- CdTe(001)/Sc3In interface: r²SCAN with HSE06 band edges (remark: this method failed its lab check) Ec − EF at the interface 0.23 eV, EF − Ev at the interface 1.01 eV
- P63/mmc MoTe2(0001) covered by Pm-3m ZrRh3(111): r²SCAN+rVV10 with HSE06 band edges (remark: this method failed a lab check: a barrier's change between two metals on one substrate) Ec − EF at the interface 0.42 eV, EF − Ev at the interface 0.79 eV
- amorphous Dy0.7Ta0.3O1.54N0.17 on GaAs: r²SCAN with hybrid band edges (remark: a learned potential made the glass; this method failed its lab check; 4f levels left out) electron injection barrier 1.532 eV, hole injection barrier 2.531 eV
- Ge_Si substitutional impurity at the WSi2(110)∥Si(111) interface, 1.95×10¹⁴ per cm²: DFT (r2SCAN) (remark: an idealized interface; this method failed its lab check) Schottky barrier height for electrons 0.30 eV, valence-band Schottky barrier 0.48 eV
- TiSi on 3C-SiC(110): r²SCAN with HSE06 band edges (remark: this method failed its lab check) Ec − EF at the interface 0.39 eV, EF − Ev at the interface 1.84 eV
- I-43d Th3Sb4(110) covered by P42/nmc Nb4O5(100): r²SCAN+rVV10 with HSE06 band edges (remark: this method failed a lab check: a barrier's change between two metals on one substrate) Ec − EF at the interface -0.26 eV, EF − Ev at the interface 0.39 eV
- monolayer α-In2Se3 (octahedral In down) on Co(0001): r²SCAN+rVV10 with HSE06 band edges (remark: the sheet didn't stay whole; this method failed a lab check: a barrier's change between two contacts, against spectra) Ec − EF at the interface -0.272 eV, EF − Ev at the interface 1.81 eV
- R-3c Ga2O3(01-12) covered by Fm-3m HfC(100): r²SCAN+rVV10 with HSE06 band edges (remark: this method failed a lab check: a barrier's change between two metals on one substrate) Ec − EF at the interface 1.00 eV, EF − Ev at the interface 3.64 eV
- Fm-3m Al(111) on P21/c Ba2Bi2O5(100): r²SCAN+rVV10 with HSE06 band edges (remark: this method failed a lab check: a barrier's change between two metals on one substrate) Ec − EF at the interface 0.45 eV, EF − Ev at the interface 2.28 eV
- VPd2 on AlGaN2(10-10): r²SCAN with HSE06 band edges (remark: this method failed its lab check) Ec − EF at the interface 1.75 eV, EF − Ev at the interface 2.44 eV
- 6H-SiC(0001)/NbPd3 interface: r²SCAN with HSE06 band edges (remark: this method failed its lab check) Ec − EF at the interface 1.56 eV, EF − Ev at the interface 1.35 eV
- Pnma YCuS2(001) covered by P63/mmc Zn(0001): r²SCAN+rVV10 with HSE06 band edges (remark: this method failed a lab check: a barrier's change between two metals on one substrate) Ec − EF at the interface 0.71 eV, EF − Ev at the interface 1.94 eV
- H-terminated diamond(001)/ZrAg interface: r²SCAN with HSE06 band edges (remark: this method failed its lab check) Ec − EF at the interface 4.84 eV, EF − Ev at the interface 0.45 eV
- Fm-3m Au(100) on I4/mmm Ca4P2O(001): r²SCAN+rVV10 with HSE06 band edges (remark: this method failed a lab check: a barrier's change between two metals on one substrate) Ec − EF at the interface 0.84 eV, EF − Ev at the interface 1.19 eV
- monolayer MoS2 on a Cu(110) electrode: r²SCAN+rVV10 with HSE06 band edges (remark: this method failed a lab check: a barrier's change between two contacts, against spectra) Ec − EF at the interface 0.491 eV, EF − Ev at the interface 1.587 eV
- P42/mnm SnO2(100) covered by I41/amd Zr9S2(001): r²SCAN+rVV10 with HSE06 band edges (remark: this method failed a lab check: a barrier's change between two metals on one substrate) Ec − EF at the interface -0.54 eV, EF − Ev at the interface 3.39 eV
- P-4m2 AlInP2(100) [zincblende (110)] covered by Fm-3m Ag(110): r²SCAN+rVV10 with HSE06 band edges (remark: this method failed a lab check: a barrier's change between two metals on one substrate) Ec − EF at the interface 1.26 eV, EF − Ev at the interface 0.93 eV
- a-Al0.8Zn0.2O1.4 on top of monolayer WS2: r²SCAN with hybrid band edges (remark: a learned potential made the glass; this method failed its lab check) electron injection barrier 1.305 eV, hole injection barrier 3.057 eV
- P-6m2 MoP(10-10) on I-42d AgGaSe2(110): r²SCAN+rVV10 with HSE06 band edges (remark: this method failed a lab check: a barrier's change between two metals on one substrate) Ec − EF at the interface 0.26 eV, EF − Ev at the interface 1.12 eV
- a-Ta0.6La0.4O2.1 on top of GaN: r²SCAN with hybrid band edges (remark: a learned potential made the glass; this method failed a lab check: barrier for electrons) electron injection barrier 1.699 eV
- TiSi2 on F-terminated diamond(001): r²SCAN with HSE06 band edges (remark: this method failed its lab check) Ec − EF at the interface 0.69 eV, EF − Ev at the interface 4.61 eV
- FeGe on AlSb(001): r²SCAN with HSE06 band edges (remark: this method failed a lab check: a barrier's change between two contacts on one III–V crystal; this method failed a lab check: a barrier's change between two nitrides or other such compounds on Si or Ge) Ec − EF at the interface 0.97 eV, EF − Ev at the interface 0.60 eV
- β-Ga2O3(100)/VSn2 interface: r²SCAN with HSE06 band edges (remark: this method failed its lab check) Ec − EF at the interface 1.15 eV, EF − Ev at the interface 3.04 eV
- Pm-3m TlCl(100) covered by Pm-3m PdCu3(100): r²SCAN+rVV10 with HSE06 band edges (remark: this method failed a lab check: a barrier's change between two metals on one substrate) Ec − EF at the interface 0.87 eV, EF − Ev at the interface 1.39 eV
- LaAlO3(11−20)/W(110) interface: r²SCAN+rVV10 with HSE06 band edges Ec − EF at the interface 1.46 eV
- R-3c NdAlO3(10-14) covered by P42/n Hf3Ge(110): r²SCAN+rVV10 with HSE06 band edges (remark: this method failed a lab check: a barrier's change between two metals on one substrate; 4f levels left out) Ec − EF at the interface 1.26 eV, EF − Ev at the interface 4.41 eV
- CdSe(0001)/Tl interface: r²SCAN with HSE06 band edges (remark: this method failed a lab check: a barrier's change between two contacts on one III–V crystal; this method failed a lab check: a barrier's change between two nitrides or other such compounds on Si or Ge) Ec − EF at the interface 0.63 eV, EF − Ev at the interface 0.79 eV
- Si(110)/W2B interface: r²SCAN with HSE06 band edges (remark: this method failed its lab check) Ec − EF at the interface 0.49 eV, EF − Ev at the interface 0.63 eV
- Ga2AsSb(110)/Mo2C interface: r²SCAN with HSE06 band edges (remark: this method failed a lab check: a barrier's change between two contacts on one III–V crystal; this method failed a lab check: a barrier's change between two nitrides or other such compounds on Si or Ge) Ec − EF at the interface 0.06 eV, EF − Ev at the interface 0.35 eV
- GaN(10-10)/MgB2 interface: r²SCAN with HSE06 band edges (remark: this method failed its lab check) Ec − EF at the interface 1.59 eV, EF − Ev at the interface 1.57 eV
- a-Ti0.9Lu0.1O1.95 on top of monolayer MoSe2: r²SCAN with hybrid band edges (remark: a learned potential made the glass; this method failed its lab check) electron injection barrier 0.20 eV, hole injection barrier 2.732 eV
- P63/mmc Re(0001) on P63/mmc BaNiO3(10-10): r²SCAN+rVV10 with HSE06 band edges (remark: this method failed a lab check: a barrier's change between two metals on one substrate) Ec − EF at the interface 0.56 eV, EF − Ev at the interface 2.64 eV